DFT (PBEsol) run on TiAu2 [I4/mmm], Pd_{Au} center, 1/18 substitution finished: substitution energy = -0.55 eV
hybrid DFT (HSE06) run on CaMg2Au2 [P2/m], Ni_{Au} center, 1/12 substitution finished: substitution energy = 1.19 eV
rev-vdW-DF2 run on Hf3TiSe8 [P-3m1], Br_{Se} center (site 3 of 4), 1/24 substitution (remark: doubtful: it includes the strain energy of another functional's geometry) finished: substitution energy = -0.81 eV
DFT (r2SCAN) run on Ti5S4 [I4/m], N_{S} center, 1/12 substitution finished: substitution energy = 1.06 eV
LAK run on CaF2-type platinum dialuminide, Hg_{Al} center, 1/16 substitution (remark: doubtful: it includes the strain energy of another functional's geometry) finished: substitution energy = 2.59 eV
DFT-LDA run on CeIrGe3 [I4mm], Al_{Ge} center (4-fold site), 1/15 substitution (remark: doubtful: it includes the strain energy of another functional's geometry) finished: substitution energy = -0.36 eV
SOGGA run on Ge2As2Te5 [P-3m1], Bi_{As} center, 1/8 substitution (remark: doubtful: it includes the strain energy of another functional's geometry) finished: substitution energy = -0.23 eV
PET-OMAD-S (machine-learned potential) run on CuBSe2 [C2/m], P substituting for Se (3-fold site), 1 in 16 finished: substitution energy = 0.53 eV
vdW-DF3-opt1 run on Ba2Ga3Si [Fmmm], Al_{Si} center, 1/4 substitution (remark: doubtful: it includes the strain energy of another functional's geometry) finished: substitution energy = 0.43 eV
hybrid DFT (HSE06) run on Ba3PAs [Cmmm], Se_{As} center (4-fold site), 1/6 substitution (remark: doubtful) finished: substitution energy = -1.09 eV
DFT (PBEsol) run on TiTa2NbC4 [P4mm], Zr_{Ta} center (site 1 of 2), 1/8 substitution finished: substitution energy = -0.38 eV
SevenNet-0 (machine-learned potential) run on SrAg5 [F-43m], Zr_{Sr} center, 1/4 substitution finished: substitution energy = 1.03 eV